SevenNet-0 (machine-learned potential) predicts that the (11-20) surface of TiTaW in P3m1 (4.5 Å film) has a surface energy γ of 2.26 J/m2.

r2SCAN+D3(BJ)-ATM gives the (110) Sn₃ZnMg₄ surface in P4/mmm, no. 123 (4.5 Å thick) a surface energy γ of 0.69 J/m2.

PET-OMat-S (machine-learned potential) predicts that the (101) NiV surface in P4/nmm, no. 129 (10.3 Å thick) has a surface energy γ of 2.86 J/m2.

HSE06 gives the (001) surface of Mn6Co5Pt in Immm (18.2 Å film) (remark: doubtful: it includes the strain energy of another functional's geometry) a surface energy γ of 1.40 J/m2.

r2SCAN+SOC predicts that the (001) AuZr surface in P4/nmm, no. 129 (12.6 Å thick) (remark: doubtful: it includes the strain energy of another functional's geometry) has a surface energy γ of 2.20 J/m2.

PET-OMat-S (machine-learned potential) gives the (100) MnMgP surface in P4/nmm, no. 129 (5.6 Å thick) a surface energy γ of 1.21 J/m2.

LDA predicts that the (100) surface of KLi2SbSe4 in I-42m (7.0 Å film) (remark: doubtful: it includes the strain energy of another functional's geometry) has a surface energy γ of 0.35 J/m2.

PBEsol predicts that the (100) NiIr₄Ru₄ surface in I4/mmm, no. 139 (8.0 Å thick) has a surface energy γ of 3.46 J/m2.

PBEsol gives the (001) alpha-cristobalite silica surface (10.6 Å thick) a surface energy γ of 2.06 J/m2. Experimentally, SiO2 (amorphous) has a mean surface energy of 0.26 J/m² (296 K, total surface energy (enthalpy), heat of solution).

HSE06 predicts that the (110) Ni₄PdFe surface in C2/m, no. 12 (12.8 Å thick) (remark: doubtful: it includes the strain energy of another functional's geometry) has a surface energy γ of 1.75 J/m2.

HSE06 predicts that the (11-20) surface of MnPbTeO6 in P312 (7.7 Å film) (remark: not the ground state) has a surface energy γ of 1.05 J/m2.

PET-MAD-S 1.6 (machine-learned potential) gives the (11-20) PtMg₄Si₂ surface in R-3m, no. 166 (6.6 Å thick) a surface energy γ of 1.01 J/m2.